First-principles data

| crystal | case | method | remark | reaction barrier referenced to the separately adsorbed reactants [eV] |
|---|---|---|---|---|
| surface step Al(C2H5)2* + IrF6* → Al(C2H5)2F* + IrF5* on the Al/Ir-terminated (110) face of IrAl | - | RPBE//rev-vdW-DF2 | the surface itself rearranges; the top lies below the separated reactants or products | -0.03 |
| surface reaction CH3C(CH3)NC(CH3)NC(CH2)CH2(ads) + O(ads) → CH3C(CH2)NC(CH3)NC(CH2)CH2(ads) + OH(ads) on Cu(111) | - | r2SCAN+rVV10//rev-vdW-DF2 | the same calculation in rev-vdW-DF2 missed its lab check | 0.16 |
| the reaction Ta(N(CH3)2)2* + H* → Ta(N(CH3)2)* + HN(CH3)2* on N-terminated ε-TaN(10-11) | - | rev-vdW-DF2 | this method missed its lab check; the saddle is only one stage's, and another may be higher; DFT didn't follow the whole path | 2.07 |
| cyclo[C(CC)CHCHC(CH2)CHCH]* + O* → cyclo[C(CC)CHCHC(CH)CHCH]* + OH* on Ru(0001) | - | optB88-vdW//rev-vdW-DF2 | the same calculation in rev-vdW-DF2 missed its lab check | 1.70 |
| Co(TMEDA)Cl2* conversion to Co(TMEDA)Cl* by reaction with AlI2* (by-product AlClI2*) on the Al/Co-terminated CoAl(110) slab | tmeda: tetramethylethylenediamine | RPBE//rev-vdW-DF2 | may include the slab's own magnetism; a bond is so stretched that an adsorbate may be little more than its pieces; the barrier may be far too high, as the path may not begin at the reactant's lowest pose; further bonds break past the saddle | 1.22 |
| conversion of hexafluoroacetylacetonate and H2O2 to hexafluoroacetylacetone (enol) and OOH on iridium (111) (all species adsorbed) | Hhfac: hexafluoroacetylacetone (enol), hfac: hexafluoroacetylacetonate | r2SCAN+rVV10//rev-vdW-DF2 | the same calculation in rev-vdW-DF2 missed its lab check; a lower minimum lies just before the saddle; the top lies below the separated reactants or products | -0.01 |
| surface reaction CH3CH(CH3)NCHCNC(CH2)CH3(ads) + O(ads) → CH3CH(CH3)NCHCNC(CH2)CH2(ads) + OH(ads) on Ni(111) | - | r2SCAN+rVV10//rev-vdW-DF2 | the same calculation in rev-vdW-DF2 missed its lab check; its magnetic state may differ from rev-vdW-DF2's; the barrier may be too low, as DFT didn't follow the whole path | 1.17 |
| reaction TiCpN* + H* → TiN* + CpH* on N/Ti-terminated TiN(100) | - | r2SCAN+rVV10//rev-vdW-DF2 | the same calculation in rev-vdW-DF2 missed its lab check; only an estimate, as no saddle converged | 2.32 |